Simulation summary

At the HSE06+D3 level, ytterbium gallium garnet (Yb₃Ga₅O₁₂) (remark: the magnetic order is undecided) shows a magnetization M of 0.00 μB per atom.
At the r2SCAN+D4 level, triclinic Bi₇IrSb₂₄S₄₈ (No. 1) shows a magnetization M of 0.00 μB per atom.
At the DFT-r2SCAN level, BaIn2P2 (P21/m) shows a magnetization M of 0.00 μB per atom.
According to DFT-r2SCAN, ZrFe5Si3 (P63/m) (remark: the magnetic order is undecided) has a magnetization M of 1.18 μB per atom.
According to r2SCAN+rVV10, full-Heusler Na₂TlSb has a magnetization M of 0.00 μB per atom.
According to DFT-r2SCAN, tetragonal NiGa₂ (No. 139) has a magnetization M of 0.00 μB per atom.
At the DFT-r2SCAN level, rhombohedral ZnAlPS (No. 160) shows a magnetization M of 0.00 μB per atom.
According to DFT-r2SCAN, orthorhombic LuPdAl (No. 74) has a magnetization M of 0.00 μB per atom.
At the r2SCAN+rVV10 level, tetragonal ScPt₈ (No. 139) shows a magnetization M of 0.00 μB per atom.
At the DFT-HSE06 level, ZnPt7(SO4)8 (P-1) shows a magnetization M of 0.00 μB per atom.
According to DFT-r2SCAN, rhombohedral RbSr₃Pt₈ (No. 160) has a magnetization M of 0.00 μB per atom.
At the DFT-PBEsol level, trigonal HfMn₃ (No. 156) shows a magnetization M of 0.00 μB per atom.
According to DFT-PBEsol, In6WO12 (R-3) has a magnetization M of 0.00 μB per atom.
At the r2SCAN+rVV10 level, Sc5Sb2 (Cmcm) (remark: the magnetic order is undecided) shows a magnetization M of 0.05 μB per atom.
According to DFT-r2SCAN, tetragonal Sr₂YTaO₆ (No. 87) has a magnetization M of 0.00 μB per atom.
At the r2SCAN+rVV10 level, tetragonal SrAl₄ (No. 139) shows a magnetization M of 0.00 μB per atom.
At the DFT-PBEsol level, monoclinic Co₃In₂O₈ (No. 12) shows a magnetization M of 0.08 μB per atom.
According to DFT-r2SCAN, HfZr4N4 (I4/m) has a magnetization M of 0.00 μB per atom.
According to DFT-r2SCAN, tetragonal Zn₂SiS₄ (No. 121) has a magnetization M of 0.00 μB per atom.
At the HSE06+D3 level, RbCdCl3 (Pnma) shows a magnetization M of 0.00 μB per atom.
At the DFT-r2SCAN level, hardystonite (Ca₂ZnSi₂O₇) shows a magnetization M of 0.00 μB per atom.
At the DFT-r2SCAN level, tetragonal La₈Ge₅Se (No. 82) (remark: the magnetic order is undecided) shows a magnetization M of 0.12 μB per atom.
According to r2SCAN+rVV10, monoclinic ordered MgSn₀.₅Ge₀.₅N₂ (No. 7) has a magnetization M of 0.00 μB per atom.
At the DFT-r2SCAN level, cubic Sc₃SeS₃ (No. 214) shows a magnetization M of 0.00 μB per atom.
At the DFT-HSE06 level, tetragonal ordered CdSn₀.₅Ge₀.₅P₂ (No. 82) shows a magnetization M of 0.00 μB per atom.
According to DFT-r2SCAN, monoclinic Mg₂NiIrO₆ (No. 14) has a magnetization M of 0.10 μB per atom.
According to DFT-r2SCAN, tetragonal Rb₂MgGeTe₄ (No. 121) has a magnetization M of 0.00 μB per atom.
At the DFT-r2SCAN level, monoclinic NbTe2 (C2/m) shows a magnetization M of 0.00 μB per atom.
According to r2SCAN+D4, monoclinic As₂SeS₂ (No. 14) has a magnetization M of 0.00 μB per atom.
At the HSE06+D3 level, rhombohedral Bi₂Sn₃Te₆ (No. 166) shows a magnetization M of 0.00 μB per atom.
According to DFT-r2SCAN, cubic CrAu₃ (No. 221) has a magnetization M of 1.15 μB per atom.
At the r2SCAN+U level, Zn2NiTa2O8 (C2/c) (remark: the magnetic order is undecided) shows a magnetization M of 0.15 μB per atom.